Computed values

Task: estimate the r2SCAN result for a substitutional As impurity at the Si site in wurtz-stannite Cu2HgSiS4 (on 1 of 4 sublattice sites).
Answer: substitution energy 2.72 eV

Task: estimate the PET-MAD-S 1.6 (machine-learned potential) result for LiGe2As3 (space group Imm2).
Answer: bulk elastic modulus 48 GPa

Task: estimate the r2SCAN result for a substitutional La impurity at the Ca site in Ca2NI (space group P6_3/mmc) (on 1 of 16 sublattice sites).
Answer: substitution energy 0.42 eV

Task: estimate the rVV10 result for NbTeS (space group Cm).
Answer: unit cell dimension a 6.077 angstrom, lattice constant b 3.519 angstrom, unit-cell parameter c 13.23 angstrom, density 5.999 g/cm³, mean nearest-neighbour distance 2.678 angstrom and average distance d_avg from Te to the 3 nearest atoms 2.822 angstrom

Q: What does SCAN+rVV10 give for a substitutional Fe impurity at the Sn site in Sc2TiSnN (space group P4/mmm) (x_Fe = 25%)?
A: The electronic DOS in a window of about ±0.4 eV centered on the Fermi energy is 0.607 states/eV per atom.

Q: What does PBEsol give for CrRh3 (space group P6_3/mmc)?
A: The electronic DOS in a window of about ±0.4 eV centered on the Fermi energy is 1.044 states/eV per atom, the near-EF spin polarization is 18.13 % and the largest local spin magnetic moment μ_spin is 0.651 Bohr magnetons.

Task: estimate the HSE06 result for a (0 1 0) slab of Cu2AsSe2S (space group Cmc2_1) (7.3 Å thick) (remark: doubtful: it includes the strain energy of another functional's geometry).
Answer: surface formation energy 0.08 J/m2

Q: What does PET-OMat-S (machine-learned potential) give for a neutral Te vacancy (site 4 of 4) in Mo4SSe3Te4 (space group P1) (24-atom cell, from the pure elements) (remark: doubtful: it includes the strain energy of another functional's geometry)?
A: The defect formation enthalpy ΔHf is 2.16 eV.

Q: What does r2SCAN+rVV10 give for a substitutional Br impurity at the O site in antiperovskite Ba3SnO (space group Pm-3m) (on 1 of 8 sublattice sites) (remark: doubtful)?
A: The net spin magnetisation per cell is 0.000 Bohr magnetons and the largest local spin magnetic moment μ_spin is 0.000 Bohr magnetons.

Task: estimate the PBEsol result for In10N2AsP5Sb2 (space group Pm).
Answer: density 5.442 g/cm³, mean nearest-neighbour distance 2.460 angstrom, unit cell dimension a 7.140 angstrom, lattice constant b 4.107 angstrom, unit-cell parameter c 17.33 angstrom and β (conventional cell) 97.94 degrees

Task: estimate the SevenNet-0 (machine-learned potential) result for a substitutional Na impurity at the Ta site (13-fold site) in Ta2Se (space group P4/nmm) (on 1 of 16 sublattice sites) (remark: doubtful: it includes the strain energy of another functional's geometry).
Answer: substitution energy 1.04 eV

Q: What does TASK give for the (100) surface of SrIr2In2 (space group P4/nmm) (9.0 Å film)?
A: The electronic DOS in a window of about ±0.2 eV centered on the Fermi energy is 0.519 states/eV per atom.